Simulation summary

| formula | symmetry | case | method | remark | result |
|---|---|---|---|---|---|
| sapphire (aluminum oxide) | - | Hf–Ga defect pair (Hf_Al–Ga_Al), charge 0, spin 1/2, about C3 symmetry, nucleus: O with 2 Al at 1.80 Å and 1 Hf at 2.04 Å, 2.42 Å from the atom with the most spin, mean of 3 alike | HSE | this charge is never the stable one | isotropic ¹⁷O hyperfine constant A_iso -56.0 MHz; ¹⁷O anisotropic HFCC A_aniso (A∥ = A_iso + 2A_aniso) -14.9 MHz; ¹⁷O quadrupole coupling constant -2.97 MHz; EFG asymmetry parameter η 0.49; spin density integrated over the atom's Voronoi cell 0.102 electrons; s-projected spin magnetization within the atom's PAW sphere 0.006 electrons |
| wurtzite ZnO | P63mc | Ag on Zn's site next to N on O's site, charge 0, spin 1, about C1 symmetry, nucleus: O with 3 Zn at 1.94 to 1.95 Å and 1 Ag at 2.23 Å, 3.46 Å from the atom with the most spin | DD-PBE0 on HSE06 geometries | the ground state is unsure | isotropic ¹⁷O hyperfine constant A_iso -7.26 MHz; ¹⁷O anisotropic HFCC A_aniso (A∥ = A_iso + 2A_aniso) -4.74 MHz; ¹⁷O quadrupole coupling constant 0.87 MHz; spin density integrated over the atom's Voronoi cell 0.064 electrons |
| monoclinic ZrO2 | P21/c | La on Zr's site next to a vacancy of O, charge -2, spin 1/2, on the O site with 3 Zr at a mean 2.09 Å, about C1 symmetry, nucleus: O with 3 Zr at 2.06 to 2.14 Å, 3.72 Å from the atom with the most spin | HSE | - | isotropic ¹⁷O hyperfine constant A_iso -15.0 MHz; ¹⁷O anisotropic HFCC A_aniso (A∥ = A_iso + 2A_aniso) -2.79 MHz; ¹⁷O quadrupole coupling constant 0.88 MHz; EFG asymmetry parameter η 0.47; spin density integrated over the atom's Voronoi cell 0.045 electrons; s-projected spin magnetization within the atom's PAW sphere 0.002 electrons |
| HfO2 | Pca21 | La on Hf's site next to a vacancy of O, charge 0, spin 1/2, on the O site with 3 Hf at a mean 2.10 Å, about C1 symmetry, nucleus: O with 4 Hf at 2.09 to 2.32 Å, 2.2 Å from the atom with the most spin | HSE | the electron may be partly the host's own | isotropic ¹⁷O hyperfine constant A_iso -18.6 MHz; ¹⁷O anisotropic HFCC A_aniso (A∥ = A_iso + 2A_aniso) -5.47 MHz; ¹⁷O quadrupole coupling constant -0.89 MHz; EFG asymmetry parameter η 0.89; spin density integrated over the atom's Voronoi cell 0.086 electrons; s-projected spin magnetization within the atom's PAW sphere 0.002 electrons |
| ordered Hf₀.₅Zr₀.₅O₂ | Pc | Ti–C defect pair (Ti_Hf–C_O), polar orthorhombic phase, Hf and Zr in alternate (001) planes, charge -1, spin 1/2, on the O site with 2 Hf and 1 Zr at a mean 2.11 Å, about C1 symmetry, nucleus: O with 1 Hf at 2.07 Å, 2 Zr at 2.08 to 2.19 Å and 1 Ti at 2.42 Å, 2.79 Å from the atom with the most spin | r2SCAN on HSE06 geometries | this charge is never the stable one; in a test radical the isotropic part was over 25% off the all-electron value | isotropic ¹⁷O hyperfine constant A_iso -21.8 MHz; ¹⁷O anisotropic HFCC A_aniso (A∥ = A_iso + 2A_aniso) -4.83 MHz |
| HfSiO4 | I41/amd | Al on Si's site next to P on Si's site, charge +1, spin 1/2, about Cs symmetry, nucleus: O with 1 Si at 1.63 Å and 2 Hf at 2.12 to 2.27 Å, 2.81 Å from the atom with the most spin, mean of 2 alike | r2SCAN on HSE06 geometries | in a test radical the isotropic part was over 25% off the all-electron value | isotropic ¹⁷O hyperfine constant A_iso -4.08 MHz; ¹⁷O anisotropic HFCC A_aniso (A∥ = A_iso + 2A_aniso) -4.82 MHz |
| alpha-quartz silicon dioxide | - | Na–Mg defect pair (Naᵢ–Mg_Si), charge 0, spin 1/2, about C1 symmetry, nucleus: O with 2 Si at 1.62 Å, 4.82 Å from the atom with the most spin | r2SCAN on HSE06 geometries | in a test radical the isotropic part was over 25% off the all-electron value | isotropic ¹⁷O hyperfine constant A_iso -10.3 MHz; ¹⁷O anisotropic HFCC A_aniso (A∥ = A_iso + 2A_aniso) -3.01 MHz |
| ZrSiO4 | I41/amd | F on O's site next to N on O's site, charge -1, spin 1/2, about Cs symmetry, nucleus: O with 1 Si at 1.62 Å and 2 Zr at 2.14 to 2.27 Å, 2.27 Å from the atom with the most spin | PBEsol on HSE06 geometries | this charge is never the stable one | isotropic ¹⁷O hyperfine constant A_iso 1.71 MHz; ¹⁷O anisotropic HFCC A_aniso (A∥ = A_iso + 2A_aniso) -0.13 MHz; ¹⁷O quadrupole coupling constant -2.69 MHz; spin density integrated over the atom's Voronoi cell 0.005 electrons |
| rutile germania | - | Tc substitutional on Ge, charge -1, spin 1, about D2h symmetry, nucleus: O with 2 Ge at 1.84 Å and 1 Tc at 2.00 Å, 2.0 Å from the atom with the most spin, mean of 2 alike | r2SCAN on HSE06 geometries | in a test radical the isotropic part was over 25% off the all-electron value | isotropic ¹⁷O hyperfine constant A_iso -0.27 MHz; ¹⁷O anisotropic HFCC A_aniso (A∥ = A_iso + 2A_aniso) -2.88 MHz |
| anatase TiO2 | I41/amd | Co on Ti's site, charge -1, spin 2, about Cs symmetry, nucleus: O with 2 Ti at 1.92 to 1.93 Å and 1 Co at 1.96 Å, 1.96 Å from the atom with the most spin | DD-PBE0 on HSE06 geometries | - | isotropic ¹⁷O hyperfine constant A_iso -14.4 MHz; ¹⁷O anisotropic HFCC A_aniso (A∥ = A_iso + 2A_aniso) -3.87 MHz; ¹⁷O quadrupole coupling constant 1.23 MHz; spin density integrated over the atom's Voronoi cell 0.180 electrons |
| β-gallium(III) oxide | C2/m | vacancy–In defect pair (V_Ga–In_Ga), charge -2, spin 1/2, on the Ga site with 4 O at a mean 1.84 Å and the Ga site with 6 O at a mean 2.00 Å, about Cs symmetry, nucleus: O with 4 Ga at 1.87 to 2.10 Å, 2.72 Å from the atom with the most spin, mean of 2 alike | HSE | - | isotropic ¹⁷O hyperfine constant A_iso -4.25 MHz; ¹⁷O anisotropic HFCC A_aniso (A∥ = A_iso + 2A_aniso) -5.03 MHz; ¹⁷O quadrupole coupling constant -2.33 MHz; EFG asymmetry parameter η 0.34; spin density integrated over the atom's Voronoi cell 0.026 electrons; s-projected spin magnetization within the atom's PAW sphere 0.001 electrons |
| cubic yttria | - | O–O defect pair (Oᵢ–Oᵢ), charge +1, spin 1/2, about C1 symmetry, nucleus: O with 4 Y at 2.22 to 2.35 Å, 2.95 Å from the atom with the most spin | HSE | - | isotropic ¹⁷O hyperfine constant A_iso -2.29 MHz; ¹⁷O anisotropic HFCC A_aniso (A∥ = A_iso + 2A_aniso) -2.86 MHz; ¹⁷O quadrupole coupling constant 0.78 MHz; EFG asymmetry parameter η 0.29; spin density integrated over the atom's Voronoi cell 0.015 electrons; net p-electron spin within the atom's projector augmented-wave sphere 0.014 electrons |